Relaxed structures from a DFT study of interstitial C at the C core of the 90° Shockley partial in SiC (F-43m)

They can include metastable forms and reference structures, such as a clean host or a free molecule. Learned potentials proposed many of the starting structures, and made any amorphous part.

The defect in the dipole's cell (C289Si288, charge -2), relaxed in r2SCAN:
577
Lattice="15.0888 -15.1411 0.0158 16.9147 15.1411 -0.0209 0 0 12.3218" pbc="T T T"
C 15.713 -12.93 0.014
Si 17.46 -12.287 0.014
C 12.053 -10.42 0.014
Si 13.833 -9.782 0.012
C 8.441 -7.886 0.018
C 13.819 -7.887 0.008
Si 15.603 -7.256 0.006
C 15.637 -5.368 0.004
Si 22.675 -4.796 0.013
Si 6.602 -4.699 0.012
C 22.697 -2.94 0.009
C 6.527 -2.805 0.007
Si 2.881 -2.198 0.013
Si 14.027 -2.2 0
C 2.628 -0.31 0.035
C 14.288 -0.316 0
Si 0.824 0.319 0.008
Si 6.057 0.359 0.018
C 16.276 2.21 -0.005
C 27.263 2.151 0.013
Si 18.08 2.837 -0.007
Si 29.039 2.824 0.003
Si 12.826 2.897 -0.003
C 18.154 4.731 -0.002
C 23.547 4.685 0.014
C 12.867 4.764 0.001
Si 19.952 5.348 0.002
Si 25.348 5.322 0.006
Si 14.631 5.375 -0.001
C 9.339 7.244 -0.009
C 14.637 7.254 0
C 19.968 7.25 0.001
Si 11.102 7.86 0.01
Si 16.402 7.885 -0.003
Si 21.757 7.884 0.005
C 11.078 9.722 0.031
C 16.366 9.773 -0.005
C 21.732 9.788 -0.003
Si 12.826 10.356 -0.005
Si 18.131 10.406 -0.007
C 18.037 12.296 -0.012
Si 14.478 12.907 -0.019
Si 24.438 -2.316 0.09
Si 10.914 0.496 0.137
Si 23.533 2.748 0.051
C 24.634 -0.496 0.271
Si 8.817 0.503 1.166
C 9.408 -2.737 1.449
C 25.517 -0.26 1.448
C 20.033 -10.367 1.53
Si 16.505 -9.772 1.549
C 11.127 -7.891 1.549
C 16.487 -7.888 1.546
C 21.776 -7.88 1.533
Si 12.925 -7.256 1.549
Si 18.256 -7.252 1.542
Si 23.548 -7.282 1.544
C 12.96 -5.356 1.547
C 18.281 -5.375 1.542
C 23.54 -5.434 1.549
C 7.549 -5.301 1.548
Si 20.054 -4.756 1.542
Si 9.366 -4.665 1.51
Si 14.765 -4.731 1.544
C 20.125 -2.88 1.539
C 14.87 -2.841 1.545
Si 11.335 -2.154 1.524
Si 16.686 -2.206 1.537
C 26.939 -0.464 1.505
C 22.107 -0.397 1.541
C 16.924 -0.321 1.523
Si 18.753 0.303 1.496
Si 30.202 0.307 1.528
C 3.265 2.227 1.536
C 13.647 2.219 1.538
C 18.957 2.195 1.526
C 8.45 2.318 1.465
Si 15.426 2.847 1.537
Si 20.796 2.791 1.531
Si 4.986 2.904 1.517
Si 10.203 2.947 1.522
C 15.496 4.736 1.538
C 20.847 4.703 1.539
C 26.244 4.657 1.544
C 10.221 4.796 1.534
Si 6.699 5.405 1.505
Si 11.991 5.384 1.539
Si 17.277 5.364 1.537
C 11.989 7.248 1.547
C 17.292 7.258 1.538
C 22.666 7.25 1.547
Si 13.75 7.874 1.541
Si 19.073 7.887 1.538
C 13.716 9.749 1.542
C 19.044 9.785 1.536
Si 15.465 10.394 1.535
Si 20.823 10.428 1.536
C 15.379 12.28 1.527
Si 17.118 12.928 1.527
C 16.912 14.819 1.525
C 13.058 -12.939 1.555
Si 14.817 -12.298 1.555
C 14.739 -10.409 1.552
Si 11.126 -9.81 1.555
Si 7.543 -7.236 1.559
Si 25.285 -4.795 1.599
C 3.829 -2.815 1.557
Si 21.896 -2.274 1.552
Si 27.009 -2.339 1.565
Si 5.615 -2.147 1.57
C 5.344 -0.258 1.615
C 11.754 -0.301 1.588
Si 3.49 0.342 1.567
Si 13.499 0.326 1.557
C 24.339 2.149 1.637
Si 26.251 2.702 1.565
Si 22.656 5.321 1.561
C 25.257 -2.93 1.66
Si 23.891 0.24 1.931
C 9.093 -0.279 2.892
Si 8.602 -2.108 3.022
Si 21.294 0.258 3.044
Si 7.582 2.948 3.014
C 7.582 4.803 3.04
C 15.721 -12.929 3.096
Si 17.469 -12.287 3.096
C 12.057 -10.418 3.094
C 17.397 -10.403 3.088
Si 13.836 -9.78 3.091
Si 19.151 -9.759 3.08
C 8.44 -7.886 3.097
C 13.821 -7.888 3.087
C 19.13 -7.889 3.081
Si 15.603 -7.256 3.085
Si 20.895 -7.27 3.076
Si 10.234 -7.234 3.085
C 15.637 -5.369 3.084
C 20.9 -5.415 3.08
C 10.254 -5.307 3.072
Si 22.667 -4.831 3.084
Si 12.076 -4.707 3.086
Si 17.421 -4.736 3.081
Si 6.653 -4.641 3.094
C 22.669 -3.01 3.085
C 17.517 -2.853 3.079
C 27.872 -2.919 3.114
C 12.158 -2.809 3.095
C 6.647 -2.672 3.093
Si 2.874 -2.2 3.092
Si 14.018 -2.193 3.088
Si 19.304 -2.227 3.076
C 2.638 -0.308 3.092
C 14.289 -0.312 3.109
C 19.503 -0.34 3.067
C 29.399 -0.337 3.081
Si 0.839 0.32 3.081
Si 10.867 0.346 3.089
Si 16.095 0.319 3.082
Si 27.59 0.276 3.068
C 11.016 2.238 3.057
C 16.282 2.209 3.075
C 21.644 2.153 3.101
C 27.267 2.162 3.084
C 5.826 2.351 3.069
Si 18.084 2.836 3.069
Si 29.043 2.827 3.071
Si 12.792 2.853 3.072
C 12.847 4.736 3.078
C 18.159 4.733 3.075
C 23.542 4.689 3.13
Si 25.349 5.322 3.088
Si 9.345 5.404 3.069
Si 14.621 5.361 3.077
Si 19.958 5.352 3.078
C 14.631 7.244 3.079
C 9.339 7.257 3.075
C 19.977 7.262 3.077
Si 11.105 7.862 3.088
Si 16.399 7.88 3.078
Si 21.771 7.901 3.083
C 11.087 9.719 3.106
C 16.364 9.768 3.076
C 21.763 9.827 3.075
Si 12.834 10.355 3.093
Si 18.128 10.403 3.075
C 18.034 12.294 3.069
Si 14.491 12.912 3.075
Si 24.34 -2.28 3.24
Si 6.021 0.5 3.216
Si 23.518 2.759 3.174
C 23.731 -0.49 3.829
Si 8.112 0.509 4.25
C 22.236 -0.503 4.453
C 8.44 2.321 4.548
C 13.054 -12.937 4.638
Si 14.817 -12.298 4.637
C 14.739 -10.409 4.632
C 20.032 -10.364 4.63
Si 11.148 -9.782 4.633
Si 16.505 -9.773 4.629
C 11.138 -7.875 4.625
C 16.486 -7.889 4.626
C 21.778 -7.879 4.617
Si 18.255 -7.254 4.621
Si 23.547 -7.277 4.63
Si 7.542 -7.235 4.637
Si 12.931 -7.25 4.625
C 12.965 -5.355 4.622
C 18.279 -5.379 4.621
C 23.544 -5.425 4.635
C 7.548 -5.303 4.634
Si 20.052 -4.767 4.618
Si 9.363 -4.667 4.623
Si 14.767 -4.731 4.624
C 20.117 -2.9 4.619
C 3.813 -2.833 4.627
C 14.873 -2.845 4.623
C 9.401 -2.738 4.619
Si 21.886 -2.329 4.61
Si 26.965 -2.271 4.628
Si 16.682 -2.206 4.619
Si 5.58 -2.148 4.63
C 26.753 -0.381 4.561
C 16.914 -0.321 4.622
Si 13.434 0.337 4.644
Si 18.71 0.313 4.606
Si 30.217 0.311 4.614
C 3.259 2.228 4.626
C 13.635 2.22 4.617
C 18.937 2.204 4.616
Si 15.423 2.843 4.614
Si 20.766 2.817 4.619
Si 26.345 2.806 4.641
Si 4.983 2.91 4.621
Si 10.197 2.901 4.595
C 15.494 4.733 4.617
C 20.836 4.722 4.625
C 26.282 4.712 4.625
C 10.217 4.768 4.604
Si 22.643 5.342 4.645
Si 6.701 5.403 4.591
Si 11.985 5.373 4.618
Si 17.276 5.361 4.615
C 11.986 7.241 4.626
C 17.291 7.254 4.617
C 22.661 7.262 4.63
Si 13.751 7.864 4.623
Si 19.072 7.882 4.618
C 13.723 9.735 4.626
C 19.04 9.778 4.614
Si 15.469 10.39 4.619
Si 20.818 10.419 4.614
C 15.387 12.277 4.616
Si 17.125 12.927 4.614
C 16.935 14.822 4.611
Si 25.297 -4.808 4.662
C 25.276 -2.957 4.706
Si 11.293 -2.156 4.651
C 5.172 -0.284 4.684
C 11.571 -0.271 4.693
Si 3.429 0.333 4.652
C 24.565 2.154 4.732
Si 24.981 0.264 4.945
C 7.83 -0.285 5.96
Si 21.46 0.255 6.045
Si 19.317 -2.221 6.148
Si 8.324 -2.14 6.094
C 19.594 -0.339 6.105
C 29.375 -0.341 6.143
Si 27.568 0.258 6.102
C 21.677 2.158 6.134
C 5.877 2.255 6.146
Si 7.592 2.934 6.101
C 7.58 4.789 6.125
Si 9.347 5.388 6.143
Si 14.477 12.905 6.15
C 15.719 -12.927 6.18
Si 17.465 -12.284 6.177
C 12.055 -10.417 6.175
C 17.398 -10.398 6.17
Si 13.835 -9.779 6.173
Si 19.15 -9.741 6.162
C 8.44 -7.883 6.178
C 13.82 -7.886 6.169
C 19.136 -7.87 6.162
Si 15.604 -7.254 6.167
Si 20.905 -7.252 6.158
Si 10.237 -7.244 6.166
C 15.637 -5.367 6.165
C 20.923 -5.382 6.161
C 10.268 -5.331 6.152
Si 22.698 -4.783 6.174
Si 6.602 -4.698 6.173
Si 12.086 -4.717 6.163
Si 17.422 -4.734 6.161
C 22.749 -2.904 6.174
C 27.851 -2.917 6.167
C 6.528 -2.805 6.169
C 12.188 -2.827 6.161
C 17.521 -2.848 6.159
Si 2.884 -2.198 6.178
Si 14.024 -2.2 6.162
C 2.636 -0.31 6.204
C 14.283 -0.316 6.164
Si 0.838 0.321 6.183
Si 16.08 0.321 6.153
Si 6.058 0.36 6.179
C 16.273 2.21 6.157
C 27.274 2.155 6.175
C 11.071 2.343 6.151
Si 18.075 2.84 6.154
Si 23.537 2.756 6.212
Si 29.048 2.827 6.164
Si 12.825 2.897 6.157
C 18.152 4.734 6.159
C 23.544 4.685 6.184
C 12.867 4.764 6.16
Si 25.348 5.328 6.165
Si 14.632 5.374 6.16
Si 19.948 5.353 6.163
C 9.34 7.242 6.15
C 14.638 7.252 6.163
C 19.966 7.254 6.162
Si 11.104 7.856 6.168
Si 16.403 7.883 6.159
Si 21.755 7.888 6.166
C 11.081 9.718 6.189
C 16.369 9.77 6.159
C 21.732 9.79 6.158
Si 12.828 10.355 6.16
Si 18.133 10.404 6.157
C 18.042 12.294 6.154
Si 24.52 -2.313 6.302
Si 10.914 0.496 6.298
C 25.062 -0.495 6.754
Si 8.818 0.502 7.327
C 26.591 -0.495 7.497
C 9.408 -2.736 7.611
C 22.137 -0.382 7.624
C 8.45 2.317 7.626
C 13.059 -12.938 7.716
Si 14.818 -12.297 7.717
C 14.739 -10.408 7.712
C 20.033 -10.368 7.691
Si 11.127 -9.808 7.715
Si 16.506 -9.771 7.71
C 11.127 -7.89 7.709
C 16.488 -7.887 7.706
C 21.775 -7.884 7.694
Si 12.925 -7.256 7.71
Si 23.546 -7.294 7.704
Si 7.543 -7.234 7.72
Si 18.258 -7.25 7.702
C 12.96 -5.356 7.708
C 18.285 -5.371 7.701
C 23.54 -5.45 7.709
C 7.549 -5.3 7.709
Si 20.059 -4.752 7.7
Si 9.366 -4.665 7.671
Si 14.764 -4.731 7.705
C 20.136 -2.872 7.692
C 3.832 -2.815 7.72
C 14.868 -2.84 7.707
Si 21.91 -2.271 7.698
Si 26.962 -2.331 7.713
Si 11.335 -2.154 7.686
Si 16.683 -2.205 7.699
Si 5.617 -2.147 7.732
C 16.92 -0.319 7.688
Si 3.496 0.342 7.731
Si 13.498 0.326 7.72
Si 18.741 0.31 7.66
Si 30.183 0.308 7.686
C 3.267 2.228 7.699
C 13.645 2.219 7.699
C 18.953 2.199 7.688
Si 26.264 2.72 7.713
Si 15.425 2.847 7.7
Si 20.789 2.803 7.69
Si 4.987 2.904 7.679
Si 10.203 2.945 7.683
C 15.496 4.735 7.7
C 20.843 4.71 7.701
C 26.242 4.663 7.701
C 10.221 4.794 7.694
Si 22.65 5.329 7.723
Si 6.699 5.402 7.666
Si 11.991 5.38 7.699
Si 17.276 5.364 7.7
C 11.989 7.243 7.707
C 17.292 7.256 7.701
C 22.665 7.254 7.707
Si 13.749 7.871 7.703
Si 19.073 7.887 7.701
C 13.715 9.748 7.705
C 19.045 9.784 7.699
Si 15.465 10.391 7.698
Si 20.824 10.428 7.698
C 15.376 12.277 7.691
Si 17.115 12.927 7.69
C 16.901 14.819 7.688
Si 25.29 -4.84 7.767
C 25.261 -3.001 7.843
C 5.349 -0.258 7.778
C 11.754 -0.301 7.75
C 24.373 2.109 7.798
Si 23.889 0.231 7.978
C 9.093 -0.28 9.054
Si 27.412 0.26 9.144
C 17.396 -10.404 9.249
Si 19.15 -9.76 9.241
C 13.82 -7.891 9.248
C 19.128 -7.89 9.241
Si 15.602 -7.257 9.246
Si 20.892 -7.274 9.237
Si 10.234 -7.234 9.247
C 15.638 -5.369 9.243
C 20.896 -5.42 9.239
C 10.254 -5.307 9.233
Si 22.662 -4.848 9.241
Si 12.076 -4.707 9.248
Si 17.423 -4.734 9.24
C 22.665 -3.026 9.23
C 17.523 -2.851 9.236
Si 19.312 -2.224 9.231
Si 8.602 -2.108 9.183
C 19.535 -0.337 9.213
C 29.294 -0.339 9.184
Si 0.836 0.321 9.237
Si 16.097 0.32 9.248
Si 21.333 0.262 9.171
C 11.015 2.237 9.219
C 16.282 2.21 9.237
C 21.653 2.155 9.25
C 27.246 2.16 9.227
C 5.826 2.35 9.231
Si 18.084 2.837 9.234
Si 29.032 2.816 9.227
Si 7.582 2.946 9.175
Si 12.791 2.853 9.234
C 12.847 4.735 9.239
C 18.159 4.733 9.238
C 7.581 4.8 9.201
Si 25.348 5.324 9.248
Si 9.344 5.399 9.23
Si 14.621 5.361 9.239
Si 19.957 5.353 9.242
C 9.338 7.25 9.237
C 14.63 7.243 9.241
C 19.977 7.262 9.24
Si 16.398 7.878 9.24
Si 21.771 7.903 9.244
C 16.363 9.767 9.237
C 21.763 9.828 9.237
Si 18.128 10.402 9.236
C 18.033 12.292 9.229
Si 14.464 12.913 9.222
C 15.72 -12.928 9.256
Si 17.468 -12.287 9.257
C 12.05 -10.425 9.253
Si 13.832 -9.784 9.251
C 8.44 -7.886 9.258
Si 6.654 -4.641 9.256
C 27.845 -2.903 9.264
C 12.159 -2.809 9.257
C 6.648 -2.673 9.255
Si 2.873 -2.201 9.253
Si 14.018 -2.193 9.251
C 2.636 -0.309 9.251
C 14.291 -0.311 9.272
Si 10.867 0.346 9.251
Si 23.527 2.763 9.328
C 23.541 4.687 9.279
Si 11.107 7.846 9.253
C 11.089 9.695 9.274
Si 12.824 10.359 9.25
Si 24.349 -2.35 9.381
Si 6.022 0.5 9.379
C 23.839 -0.518 9.763
Si 8.112 0.509 10.412
C 22.304 -0.514 10.541
C 26.737 -0.372 10.73
Si 30.175 0.306 10.737
C 8.441 2.32 10.71
C 16.909 14.821 10.748
C 13.042 -12.941 10.79
Si 14.809 -12.302 10.794
C 14.734 -10.412 10.792
C 20.03 -10.366 10.791
Si 11.145 -9.786 10.794
Si 16.502 -9.775 10.789
C 11.137 -7.878 10.786
C 16.484 -7.891 10.786
C 21.774 -7.884 10.777
Si 12.93 -7.251 10.786
Si 18.253 -7.255 10.782
Si 23.544 -7.283 10.791
Si 7.542 -7.237 10.799
C 12.966 -5.356 10.783
C 18.277 -5.379 10.781
C 23.535 -5.434 10.796
C 7.549 -5.304 10.795
Si 20.05 -4.768 10.778
Si 25.292 -4.824 10.824
Si 9.363 -4.668 10.784
Si 14.768 -4.731 10.784
C 20.119 -2.896 10.771
C 3.812 -2.834 10.787
C 14.878 -2.845 10.783
C 9.401 -2.738 10.781
Si 21.893 -2.337 10.756
Si 26.94 -2.267 10.794
Si 11.293 -2.156 10.813
Si 16.69 -2.206 10.779
Si 5.58 -2.148 10.791
C 5.17 -0.285 10.844
C 16.933 -0.321 10.781
Si 3.427 0.333 10.81
Si 13.434 0.338 10.806
Si 18.74 0.309 10.766
C 3.258 2.227 10.786
C 13.635 2.221 10.779
C 18.946 2.201 10.776
Si 15.423 2.844 10.776
Si 20.774 2.808 10.78
Si 26.332 2.799 10.798
Si 4.982 2.908 10.782
Si 10.197 2.901 10.757
C 15.494 4.734 10.779
C 20.84 4.715 10.785
C 26.279 4.708 10.784
C 10.216 4.767 10.766
Si 22.646 5.34 10.804
Si 6.699 5.399 10.752
Si 11.985 5.371 10.782
Si 17.276 5.361 10.778
C 11.986 7.236 10.792
C 17.291 7.253 10.779
C 22.662 7.26 10.788
Si 13.748 7.866 10.782
Si 19.072 7.882 10.78
C 13.718 9.739 10.782
C 19.04 9.777 10.775
Si 15.464 10.393 10.775
Si 20.818 10.418 10.776
C 15.377 12.281 10.764
Si 17.117 12.928 10.765
C 25.259 -2.982 10.86
C 11.571 -0.271 10.854
C 24.548 2.154 10.863
Si 24.928 0.26 10.988
C 7.829 -0.285 12.122
Si 21.536 0.243 12.226
C 17.394 -10.401 12.33
Si 19.146 -9.745 12.323
C 19.13 -7.876 12.323
Si 20.898 -7.259 12.318
Si 10.237 -7.245 12.327
C 20.908 -5.397 12.322
C 10.268 -5.332 12.313
Si 12.087 -4.717 12.323
Si 17.423 -4.735 12.323
C 27.851 -2.918 12.319
C 12.19 -2.827 12.321
C 17.527 -2.849 12.319
Si 19.327 -2.223 12.31
Si 8.323 -2.141 12.255
C 19.631 -0.345 12.263
C 29.402 -0.341 12.288
Si 16.088 0.32 12.31
Si 27.608 0.264 12.258
C 21.687 2.146 12.293
C 5.877 2.255 12.306
C 11.072 2.344 12.313
Si 7.591 2.934 12.263
C 7.58 4.79 12.286
Si 9.346 5.39 12.305
